Relaxed structures from a DFT study of interstitial Li at the P core of the perfect 60° dislocation in GaP (F-43m)

They can include metastable forms and reference structures, such as a clean host or a free molecule. Learned potentials proposed many of the starting structures, and made any amorphous part.

The defect in the dipole's cell (Ga288LiP288, charge +3), relaxed in r2SCAN:
577
Lattice="18.2202 -18.9769 -0.8794 21.7806 18.9769 0.4988 0 0 15.4207" pbc="T T T"
P 23.851 -0.415 -0.226
P 22.12 -3.563 -0.003
Ga 17.625 -2.764 -0.022
Ga 24.34 -2.758 0.003
P 20.067 -6.719 0.141
Ga 22.288 -5.933 0.122
P 15.468 -3.602 0.062
P 19.847 -16.207 0.193
Ga 15.499 -15.418 0.244
Ga 22.133 -15.405 0.194
P 22.295 -13.035 0.219
Ga 24.568 -12.274 0.236
Ga 17.865 -12.248 0.244
P 17.906 -9.885 0.245
P 24.621 -9.879 0.212
Ga 20.123 -9.087 0.201
P 26.88 -6.648 0.189
Ga 15.639 -5.953 0.198
P 29.166 -3.296 0.175
P 15.65 -13.058 0.304
Ga 26.875 -9.069 0.255
Ga 29.134 -5.759 0.254
P 10.654 -0.663 0.29
Ga 13.527 -9.122 0.356
P 13.471 -6.792 0.357
Ga 11.189 -2.944 0.372
P 11.33 -9.897 0.483
Ga 31.621 -2.638 0.47
Ga 9.108 -6.137 0.587
P 38.887 -0.417 0.637
P 6.885 -6.785 0.694
P 9.098 -3.845 0.712
P 32.247 -0.315 0.707
Ga 34.556 0.422 0.666
Ga 4.978 -2.749 0.849
P 35.059 2.757 0.805
Ga 33.12 6.767 0.923
P 5.505 -0.426 1.044
Ga 1.161 0.425 1.014
Ga 30.907 3.81 0.965
P 30.896 6.105 1.025
Ga 7.834 0.318 1.081
P 8.48 2.637 1.112
P 28.75 3.004 1.122
Ga 28.669 9.877 1.124
Ga 10.905 3.334 1.24
P 10.879 5.78 1.214
Ga 26.5 6.805 1.2
P 13.134 9.085 1.233
P 26.462 9.13 1.218
P 24.338 5.949 1.31
Ga 13.128 6.664 1.285
P 19.875 9.08 1.332
Ga 15.39 9.877 1.304
Ga 22.091 9.885 1.307
P 22.147 12.248 1.337
P 15.452 12.269 1.31
Ga 24.361 13.065 1.298
P 15.625 2.732 1.412
Ga 17.846 3.548 1.44
Ga 24.469 3.598 1.369
P 17.697 5.916 1.362
Ga 19.916 6.713 1.358
Ga 17.722 13.035 1.351
P 17.917 15.405 1.413
P 24.534 15.424 1.379
Ga 20.2 16.214 1.42
P 13.877 -0.505 1.543
P 22.317 2.751 1.456
Ga 16.036 0.382 1.595
P 20.527 -0.42 1.677
P 27.162 -0.341 1.702
Ga 22.701 0.404 1.663
P 18.756 -3.569 1.928
Ga 20.95 -2.769 1.895
P 25.573 -3.512 1.974
Ga 14.351 -2.82 1.973
Ga 27.83 -2.658 2.03
Ga 29.072 0.867 1.962
Ga 18.78 -15.403 2.127
Ga 21.19 -12.242 2.146
P 21.242 -9.871 2.132
Ga 23.484 -9.088 2.13
P 16.745 -6.737 2.127
P 23.448 -6.706 2.065
Ga 18.939 -5.931 2.06
Ga 25.686 -5.896 2.092
P 16.536 -16.231 2.161
P 18.95 -13.039 2.166
Ga 14.598 -12.24 2.243
P 27.997 -9.914 2.198
Ga 16.811 -9.093 2.176
P 30.267 -6.617 2.211
P 14.615 -9.899 2.272
Ga 12.374 -6.035 2.299
P 12.253 -3.712 2.287
Ga 10.228 -9.162 2.431
Ga 32.556 -5.887 2.352
P 32.713 -3.499 2.404
P 10.203 -6.856 2.49
Ga 35.059 -2.754 2.465
Ga 5.843 -5.971 2.644
P 35.569 -0.417 2.584
Ga 37.853 0.403 2.572
Ga 8.14 -2.967 2.678
Ga 31.362 0.688 2.677
Ga 34.098 3.643 2.749
P 5.932 -3.632 2.751
P 34.175 5.971 2.832
P 2.199 -0.396 2.935
P 31.898 2.961 2.864
P 8.751 -0.703 3.011
Ga 4.484 0.419 2.97
P 5.003 2.754 2.998
Ga 7.351 3.485 3.038
Ga 29.805 6.835 2.974
P 29.774 9.143 3.031
Ga 27.654 3.761 3.07
P 7.462 5.877 3.05
P 27.609 6.072 3.111
Ga 9.746 6.633 3.123
Ga 12.009 9.926 3.141
P 12.171 2.623 3.2
P 14.305 5.892 3.233
Ga 23.232 6.737 3.241
P 16.52 9.081 3.24
P 23.186 9.092 3.228
Ga 25.379 9.91 3.16
P 25.414 12.252 3.21
Ga 12.615 0.264 3.346
P 25.575 2.802 3.303
Ga 14.412 3.506 3.301
P 21.039 5.922 3.29
Ga 16.545 6.7 3.276
Ga 18.76 9.869 3.259
P 18.825 12.241 3.277
Ga 21.064 13.043 3.273
P 21.261 15.408 3.339
Ga 23.505 16.241 3.32
P 19.003 2.75 3.392
Ga 21.194 3.561 3.369
P 17.195 -0.421 3.569
P 23.852 -0.415 3.629
Ga 19.376 0.397 3.568
Ga 25.985 0.476 3.585
Ga 17.623 -2.763 3.833
P 15.466 -3.602 3.922
P 22.12 -3.563 3.852
Ga 24.34 -2.758 3.858
P 19.848 -16.208 4.048
Ga 22.134 -15.406 4.047
P 20.067 -6.719 3.996
P 26.88 -6.649 4.043
Ga 22.288 -5.933 3.977
P 29.166 -3.296 4.03
Ga 15.499 -15.417 4.099
P 22.296 -13.036 4.074
Ga 24.568 -12.273 4.091
Ga 17.865 -12.248 4.1
P 17.906 -9.885 4.101
P 24.621 -9.878 4.067
Ga 20.123 -9.087 4.057
Ga 26.876 -9.071 4.107
Ga 15.638 -5.953 4.054
Ga 29.134 -5.759 4.108
P 10.654 -0.657 4.122
P 15.65 -13.057 4.159
Ga 13.527 -9.121 4.212
P 13.47 -6.791 4.213
Ga 11.184 -2.923 4.233
P 11.33 -9.897 4.338
Ga 31.62 -2.638 4.324
Ga 9.107 -6.133 4.441
P 6.884 -6.785 4.549
P 38.888 -0.417 4.492
Ga 34.555 0.422 4.521
P 9.097 -3.845 4.565
P 32.246 -0.315 4.563
Ga 4.979 -2.747 4.701
P 35.059 2.758 4.661
Ga 30.907 3.81 4.82
Ga 33.121 6.767 4.778
P 5.513 -0.427 4.894
Ga 7.852 0.31 4.909
Ga 1.164 0.424 4.866
P 30.896 6.105 4.88
P 8.483 2.635 4.964
P 28.75 3.003 4.977
Ga 28.669 9.877 4.979
Ga 10.904 3.333 5.088
P 10.879 5.781 5.067
Ga 13.126 6.665 5.138
Ga 26.5 6.806 5.055
P 13.134 9.087 5.088
P 26.462 9.131 5.073
Ga 24.469 3.599 5.224
P 17.696 5.917 5.216
P 24.339 5.949 5.165
Ga 19.915 6.714 5.213
P 19.875 9.08 5.187
Ga 15.389 9.878 5.159
Ga 22.091 9.885 5.162
P 22.147 12.248 5.192
P 15.452 12.27 5.165
Ga 17.722 13.035 5.206
Ga 24.361 13.066 5.152
P 24.535 15.424 5.233
P 15.624 2.733 5.265
P 22.318 2.751 5.311
Ga 17.843 3.548 5.296
P 17.917 15.405 5.268
Ga 20.2 16.214 5.275
P 13.862 -0.5 5.361
Ga 16.018 0.38 5.449
P 20.529 -0.42 5.532
Ga 22.702 0.404 5.518
P 27.162 -0.342 5.558
P 18.755 -3.568 5.783
P 25.574 -3.512 5.829
Ga 14.345 -2.801 5.826
Ga 20.949 -2.769 5.75
Ga 29.072 0.867 5.82
P 23.448 -6.707 5.921
Ga 18.939 -5.931 5.915
Ga 25.686 -5.897 5.946
Ga 27.831 -2.658 5.885
P 16.536 -16.231 6.016
Ga 18.781 -15.404 5.981
P 18.951 -13.04 6.022
Ga 21.191 -12.243 6.001
P 21.243 -9.871 5.988
Ga 16.811 -9.093 6.032
Ga 23.484 -9.089 5.985
P 16.745 -6.737 5.983
Ga 14.597 -12.239 6.099
P 14.614 -9.898 6.128
P 27.997 -9.913 6.052
P 30.267 -6.615 6.066
P 12.252 -3.711 6.14
Ga 12.373 -6.031 6.154
Ga 32.556 -5.886 6.207
Ga 10.228 -9.161 6.286
P 10.203 -6.855 6.343
P 32.714 -3.498 6.259
Ga 35.059 -2.754 6.32
P 35.57 -0.416 6.438
Ga 37.853 0.403 6.426
Ga 5.843 -5.97 6.498
Ga 8.14 -2.967 6.527
Ga 31.362 0.688 6.533
P 5.932 -3.632 6.604
Ga 34.098 3.643 6.605
P 31.898 2.961 6.719
P 34.175 5.971 6.687
P 2.2 -0.396 6.788
Ga 4.487 0.417 6.816
Ga 29.805 6.835 6.829
P 8.754 -0.702 6.853
P 5.005 2.754 6.851
Ga 7.354 3.484 6.881
Ga 27.654 3.761 6.925
P 7.463 5.877 6.904
P 29.774 9.143 6.886
P 12.172 2.622 7.049
P 27.609 6.072 6.966
Ga 9.746 6.636 6.971
Ga 12.009 9.928 6.994
Ga 25.379 9.91 7.015
P 14.305 5.892 7.087
P 21.04 5.922 7.145
Ga 16.545 6.701 7.13
Ga 23.232 6.737 7.096
P 16.521 9.082 7.095
P 23.186 9.092 7.083
Ga 18.76 9.869 7.114
P 18.825 12.241 7.132
P 25.414 12.252 7.065
Ga 21.064 13.043 7.127
Ga 12.616 0.259 7.175
P 19.005 2.75 7.246
P 25.575 2.802 7.158
Ga 14.412 3.506 7.152
Ga 21.195 3.561 7.223
P 21.261 15.408 7.194
Ga 23.505 16.241 7.173
P 17.196 -0.421 7.418
Ga 19.376 0.397 7.421
Ga 25.985 0.476 7.441
P 23.852 -0.415 7.485
P 22.12 -3.563 7.707
Ga 17.621 -2.762 7.687
Ga 24.34 -2.758 7.713
Ga 22.288 -5.933 7.832
P 15.463 -3.599 7.772
P 19.849 -16.208 7.903
Ga 22.136 -15.407 7.9
P 22.296 -13.037 7.929
Ga 24.569 -12.277 7.945
P 24.622 -9.881 7.924
Ga 20.123 -9.087 7.912
P 20.067 -6.719 7.851
P 26.88 -6.647 7.898
Ga 15.637 -5.95 7.909
P 29.166 -3.296 7.885
Ga 15.499 -15.417 7.954
P 15.65 -13.057 8.014
Ga 17.865 -12.248 7.954
P 17.906 -9.885 7.955
Ga 26.875 -9.068 7.959
Ga 29.134 -5.759 7.963
P 10.655 -0.654 7.969
Ga 13.527 -9.119 8.068
P 13.469 -6.788 8.068
Ga 11.184 -2.921 8.083
P 11.33 -9.897 8.193
Ga 31.621 -2.637 8.18
Ga 9.107 -6.135 8.294
P 38.888 -0.417 8.346
P 6.884 -6.785 8.403
P 9.098 -3.846 8.414
P 32.247 -0.315 8.418
Ga 34.556 0.422 8.376
P 35.059 2.758 8.516
Ga 4.977 -2.749 8.552
Ga 33.121 6.767 8.633
P 5.51 -0.428 8.745
Ga 7.847 0.31 8.742
Ga 1.163 0.424 8.719
Ga 30.907 3.81 8.675
P 30.896 6.105 8.735
P 8.487 2.632 8.811
P 28.749 3.004 8.832
Ga 28.669 9.877 8.833
Ga 10.906 3.337 8.928
P 10.881 5.784 8.918
Ga 26.5 6.805 8.91
P 13.134 9.088 8.942
P 26.462 9.13 8.928
P 24.338 5.949 9.021
Ga 13.129 6.668 8.99
P 19.876 9.081 9.041
Ga 15.391 9.879 9.014
Ga 22.091 9.885 9.017
P 22.147 12.248 9.046
P 15.452 12.27 9.02
Ga 24.361 13.065 9.006
P 15.63 2.733 9.115
Ga 17.847 3.549 9.149
Ga 24.469 3.599 9.079
P 17.698 5.918 9.07
Ga 19.916 6.714 9.068
Ga 17.722 13.036 9.061
P 17.917 15.406 9.123
P 24.533 15.423 9.088
Ga 20.2 16.214 9.129
P 13.872 -0.501 9.202
P 22.318 2.751 9.166
Ga 16.026 0.379 9.299
P 20.528 -0.42 9.387
P 27.161 -0.341 9.413
Ga 22.701 0.404 9.373
P 18.756 -3.569 9.636
Ga 20.949 -2.768 9.605
P 25.574 -3.513 9.685
Ga 14.348 -2.801 9.681
Ga 27.83 -2.658 9.741
Ga 29.072 0.867 9.673
Ga 18.78 -15.404 9.836
P 21.243 -9.871 9.842
Ga 23.484 -9.089 9.839
P 16.745 -6.738 9.836
P 23.448 -6.707 9.776
Ga 18.939 -5.931 9.769
Ga 25.686 -5.897 9.802
P 16.536 -16.231 9.871
P 18.951 -13.04 9.876
Ga 21.191 -12.242 9.855
P 27.996 -9.907 9.906
Ga 16.811 -9.093 9.886
P 30.267 -6.615 9.921
Ga 14.598 -12.24 9.953
P 14.615 -9.899 9.982
Ga 12.373 -6.03 10.01
P 12.252 -3.707 9.994
Ga 10.229 -9.161 10.141
Ga 32.557 -5.886 10.062
P 32.714 -3.498 10.115
P 10.203 -6.855 10.197
Ga 35.059 -2.753 10.175
P 35.57 -0.416 10.294
Ga 37.854 0.403 10.282
Ga 5.842 -5.972 10.352
Ga 8.139 -2.978 10.372
Ga 31.362 0.688 10.387
P 5.93 -3.633 10.457
Ga 34.098 3.643 10.46
P 34.175 5.971 10.542
P 2.196 -0.396 10.643
P 31.898 2.961 10.574
P 8.731 -0.702 10.701
Ga 4.478 0.42 10.66
P 5.006 2.753 10.708
Ga 7.358 3.472 10.725
Ga 29.805 6.835 10.684
P 29.774 9.143 10.741
Ga 27.654 3.761 10.78
P 7.464 5.868 10.763
P 27.609 6.072 10.822
Ga 9.74 6.646 10.811
Ga 12.01 9.93 10.848
P 12.185 2.636 10.895
P 14.31 5.897 10.94
P 16.522 9.084 10.95
P 23.185 9.092 10.938
Ga 25.379 9.909 10.87
P 25.413 12.252 10.92
Ga 12.649 0.271 11.015
P 25.575 2.802 11.013
Ga 14.431 3.513 11.002
P 21.04 5.922 11
Ga 16.551 6.703 10.984
Ga 23.232 6.737 10.951
Ga 18.762 9.87 10.968
P 18.825 12.242 10.987
Ga 21.064 13.043 10.982
P 21.26 15.408 11.049
Ga 23.503 16.239 11.027
P 19.006 2.75 11.101
Ga 21.196 3.561 11.079
P 17.197 -0.423 11.272
P 23.851 -0.415 11.34
Ga 19.376 0.396 11.277
Ga 25.985 0.476 11.296
Ga 17.624 -2.764 11.541
P 15.468 -3.603 11.624
P 22.12 -3.563 11.562
Ga 24.34 -2.758 11.569
P 20.067 -6.719 11.706
Ga 22.288 -5.933 11.687
P 29.166 -3.296 11.74
P 10.671 -0.672 11.742
P 19.848 -16.207 11.757
Ga 15.499 -15.418 11.809
Ga 22.134 -15.406 11.756
P 22.296 -13.036 11.784
Ga 24.568 -12.275 11.801
Ga 17.865 -12.248 11.809
P 17.906 -9.885 11.81
P 24.621 -9.88 11.778
Ga 20.123 -9.087 11.767
Ga 26.874 -9.07 11.817
P 26.88 -6.649 11.754
Ga 15.639 -5.953 11.763
Ga 29.134 -5.759 11.819
P 15.65 -13.058 11.869
Ga 13.527 -9.121 11.922
P 13.47 -6.791 11.922
Ga 11.187 -2.944 11.946
P 11.33 -9.897 12.048
Ga 31.621 -2.637 12.035
Ga 9.107 -6.139 12.149
P 38.888 -0.417 12.202
Ga 34.555 0.422 12.231
P 6.883 -6.785 12.259
P 9.095 -3.847 12.265
P 32.246 -0.315 12.273
Ga 4.973 -2.763 12.408
P 35.059 2.757 12.371
Ga 30.907 3.81 12.53
Ga 33.12 6.767 12.488
P 5.472 -0.432 12.607
Ga 7.776 0.268 12.594
Ga 1.163 0.425 12.576
P 30.896 6.105 12.591
P 8.488 2.617 12.679
P 28.75 3.004 12.688
Ga 28.668 9.877 12.689
Ga 10.965 3.449 12.762
P 10.883 5.838 12.777
Ga 13.149 6.681 12.847
Ga 26.5 6.805 12.765
P 13.138 9.096 12.798
P 26.462 9.131 12.783
Ga 24.469 3.598 12.935
P 17.697 5.916 12.926
P 24.338 5.949 12.876
Ga 19.916 6.713 12.923
P 19.875 9.08 12.897
Ga 15.395 9.882 12.869
Ga 22.09 9.884 12.873
P 22.145 12.247 12.902
P 15.454 12.273 12.875
Ga 17.723 13.036 12.917
Ga 24.359 13.063 12.862
P 24.528 15.421 12.944
P 15.631 2.728 12.968
P 22.318 2.751 13.021
Ga 17.849 3.548 13.005
P 17.918 15.406 12.979
Ga 20.201 16.215 12.985
P 13.866 -0.505 13.068
P 20.528 -0.42 13.242
Ga 16.026 0.373 13.154
Ga 22.701 0.404 13.229
P 27.161 -0.341 13.268
P 18.756 -3.569 13.492
P 25.573 -3.513 13.54
Ga 14.357 -2.808 13.532
Ga 20.95 -2.768 13.46
Ga 29.072 0.867 13.53
P 23.448 -6.707 13.631
Ga 18.939 -5.931 13.625
Ga 27.83 -2.658 13.596
Li 10.38 0.878 13.63
P 16.536 -16.231 13.726
Ga 18.78 -15.403 13.691
P 18.95 -13.039 13.731
Ga 21.191 -12.242 13.711
P 21.242 -9.871 13.697
Ga 16.811 -9.093 13.741
Ga 23.484 -9.088 13.695
P 16.746 -6.738 13.692
Ga 25.686 -5.897 13.658
Ga 14.598 -12.24 13.808
P 14.615 -9.899 13.837
P 27.996 -9.909 13.765
P 30.267 -6.615 13.777
P 12.261 -3.713 13.85
Ga 12.374 -6.037 13.865
Ga 32.557 -5.886 13.918
Ga 10.228 -9.161 13.996
P 32.714 -3.498 13.97
Ga 35.059 -2.754 14.031
P 10.203 -6.854 14.054
P 35.57 -0.416 14.149
Ga 37.854 0.403 14.137
Ga 5.84 -5.977 14.21
Ga 8.137 -3.009 14.232
Ga 31.362 0.688 14.243
P 5.923 -3.636 14.317
Ga 34.098 3.643 14.315
P 31.898 2.961 14.429
P 34.175 5.971 14.398
P 2.195 -0.395 14.502
Ga 4.475 0.424 14.543
Ga 29.805 6.835 14.54
P 8.712 -0.73 14.604
P 5.002 2.756 14.563
Ga 7.351 3.479 14.601
Ga 27.654 3.761 14.635
P 7.462 5.873 14.614
P 29.774 9.143 14.596
P 27.609 6.072 14.677
Ga 9.739 6.643 14.701
Ga 12.01 9.929 14.708
Ga 25.378 9.908 14.726
P 12.168 2.611 14.762
P 14.303 5.886 14.799
Ga 16.547 6.697 14.841
Ga 23.231 6.736 14.807
P 16.52 9.079 14.806
P 23.185 9.091 14.793
Ga 18.76 9.868 14.824
P 18.825 12.24 14.842
P 25.411 12.25 14.776
Ga 21.064 13.042 14.838
P 25.575 2.802 14.869
Ga 14.435 3.499 14.857
Ga 21.195 3.561 14.934
P 21.04 5.921 14.856
P 21.26 15.408 14.905
Ga 23.504 16.24 14.886
Ga 12.706 0.209 14.957
P 19.005 2.749 14.958
P 17.194 -0.423 15.13
Ga 19.376 0.396 15.132
Ga 25.985 0.476 15.151
